Calculated properties

DFT-r2SCAN run on orthorhombic WB (tungsten monoboride) (space group Pnma) finished: R(58.4 nm) from TDDFT = 45.7 %, R(30.4 nm) from TDDFT = 0.40 %, 1/α at 58.4 nm (TDDFT) = 5.5 nm, 1/α at 30.4 nm (TDDFT) = 19.1 nm
DFT (LDA) run on tetragonal Li4Cl (space group I41/amd) finished: R(58.4 nm) from TDDFT = 1.0 %, R(30.4 nm) from TDDFT = 0.03 %, 1/α at 58.4 nm (TDDFT) = 34.1 nm, 1/α at 30.4 nm (TDDFT) = 946.3 nm, α⁻¹(30.4 nm)/α⁻¹(58.4 nm) = 27.8
DFT-r2SCAN run on TcIrPt (space group Cmcm) finished: R(58.4 nm) from TDDFT = 32.8 %, R(30.4 nm) from TDDFT = 1.44 %, 1/α at 58.4 nm (TDDFT) = 3.6 nm, 1/α at 30.4 nm (TDDFT) = 12.8 nm
DFT (LDA) run on W2ReB2C2 (space group P63mc) finished: R(58.4 nm) from TDDFT = 41.4 %, R(30.4 nm) from TDDFT = 0.57 %, 1/α at 58.4 nm (TDDFT) = 5.3 nm, 1/α at 30.4 nm (TDDFT) = 23.3 nm
DFT-r2SCAN run on Nb3Ru5B2 (space group P4/mbm) finished: R(58.4 nm) from TDDFT = 31.1 %, R(30.4 nm) from TDDFT = 3.71 %, 1/α at 58.4 nm (TDDFT) = 5.3 nm, 1/α at 30.4 nm (TDDFT) = 8.3 nm
DFT (LDA) run on MgOsB4 (space group Cmmm) finished: R(58.4 nm) from TDDFT = 26.7 %, R(30.4 nm) from TDDFT = 0.87 %, 1/α at 58.4 nm (TDDFT) = 9.4 nm, 1/α at 30.4 nm (TDDFT) = 37.4 nm
DFT-r2SCAN run on W2Os5BeB2 (space group P4/mbm) finished: R(58.4 nm) from TDDFT = 40.7 %, R(30.4 nm) from TDDFT = 0.96 %, 1/α at 58.4 nm (TDDFT) = 4.4 nm, 1/α at 30.4 nm (TDDFT) = 19.0 nm
DFT (LDA) run on Ba2MgCl6 (space group Fm-3m) finished: R(58.4 nm) from TDDFT = 16.9 %, R(30.4 nm) from TDDFT = 0.54 %, 1/α at 58.4 nm (TDDFT) = 7.3 nm, 1/α at 30.4 nm (TDDFT) = 101.5 nm, α⁻¹(30.4 nm)/α⁻¹(58.4 nm) = 13.9